Calculated properties

## InAl₇N₅P₃ (No. 6)
TM results
remark: doubtful: the gap is so narrow that the bands may be inverted
hole mass (harmonic mean over directions): 0.466 m_e

## CsGeF₃ (No. 11)
mBJ results
remark: doubtful
hole mass (harmonic mean over directions): 2.124 m_e

## Sr₂ZrPbO₆ (No. 6)
r²SCAN results
remark: doubtful
hole mass (harmonic mean over directions): 2.169 m_e

## MgLa₂SiO₆ (No. 148)
r²SCAN results
hole mass (harmonic mean over directions): 1.788 m_e

## Rb₂CsTcO₄ (No. 82)
HSE results
remark: doubtful
hole mass (harmonic mean over directions): 8.577 m_e

## KCaSb (P4/nmm)
GGA-PBEsol results
hole mass (harmonic mean over directions): 2.313 m_e
shear modulus (Hill average): 9.96 GPa
Young's modulus (Hill average): 25.67 GPa
elastic constant C11: 39.77 GPa
elastic constant C12: 4.49 GPa

## Rb₂TaNbS₆ (No. 44)
GGA-PBEsol results
hole mass (harmonic mean over directions): 0.932 m_e
shear modulus (Hill average): 10.97 GPa
Young's modulus (Hill average): 29.24 GPa
Poisson's ratio (Hill average): 0.332
longitudinal speed of sound in a polycrystal: 3.276 km/s
transverse speed of sound in a polycrystal: 1.642 km/s

## CsAcF₄ (No. 123)
TASK results
remark: doubtful
hole mass (harmonic mean over directions): 3.460 m_e

## Ga₃Al₂BAs₆ (No. 156)
M11-L results
hole mass (harmonic mean over directions): 0.158 m_e

## CdMg₂S₂Se (No. 36)
GGA-PBEsol results
hole mass (harmonic mean over directions): 0.666 m_e
shear modulus (Hill average): 16.50 GPa
Young's modulus (Hill average): 45.00 GPa
Poisson's ratio (Hill average): 0.364
longitudinal speed of sound in a polycrystal: 4.723 km/s

## NaAlSnSe₄ (No. 82)
r²SCAN results
remark: doubtful
hole mass (harmonic mean over directions): 1.680 m_e

## Be2TeO (Cmmm)
mBJ results
hole mass (harmonic mean over directions): 0.354 m_e
median energy of the optical transitions: 6.479 eV

## Mg₂Al₃InSe₈ (No. 166)
GGA-PBEsol results
remark: doubtful
hole mass (harmonic mean over directions): 1.087 m_e

## ThOHF (No. 166)
r²SCAN+D3(BJ) results
hole mass (harmonic mean over directions): 1.221 m_e

## YIn2Ga2N5 (Imm2)
r²SCAN results
hole mass (harmonic mean over directions): 0.588 m_e

## PdPtGe₂S₄Se₂ (No. 8)
optB88-vdW results
hole mass (harmonic mean over directions): 1.135 m_e
energy of mixing from PtGeS2Se and PdGeS2Se in the C2/m structure: -0.796 meV/atom